DFT (PBE) predicts that monoclinic CoCu (space group C2/m) (+1.12% shear deformation between [001] and [010]) has a magnetic moment per atom of 0.8 μB per atom.
revPBE gives CsCl-type HgMn (space group Pm-3m) a magnetic moment per atom of 0.0 μB per atom.
DFT (PBEsol) predicts that rhombohedral ZnNi3O4 (space group R-3m) (under biaxial strain of +2% in the (0001) plane) has a magnetic moment per atom of 0.0 μB per atom.
PBE+U gives GdCrB4 (space group Pbam) a magnetic moment per atom of 0.0 μB per atom.
DFT (PBEsol) predicts that trigonal Cd4Mn2S3Se3 (space group P3m1) (constrained to the Cd4Zn2S3Se3 lattice) has a magnetic moment per atom of 0.8 μB per atom.
DFT (PBEsol) gives orthorhombic RuCoPtNi (space group Pmmm) a magnetic moment per atom of 0.8 μB per atom.
DFT (r2SCAN) predicts that cubic Fe3Ni (space group Pm-3m) (constrained to the Fe3Pd lattice) has a magnetic moment per atom of 2.4 μB per atom.
rSCAN gives a freestanding sheet of VSSe a magnetic moment per atom of 0.3 μB per atom.
HSEsol predicts that MnBr2 (space group C2/m) (on the lattice of MnCl2) has a magnetic moment per atom of 0.0 μB per atom.
optB88-vdW predicts that tetragonal NbZrTi2O8 (space group P-4m2) has a magnetic moment per atom of 0.1 μB per atom.
DFT (PBE) predicts that orthorhombic MnFe2Pd4Pt5 (space group Pmm2) (uniaxial ε_[010] = +2%, ε⊥ = 0) has a magnetic moment per atom of 1.1 μB per atom.
DFT (r2SCAN) predicts that tetragonal Co3Pt2Ni2 (space group I4/mmm) has a magnetic moment per atom of 1.1 μB per atom.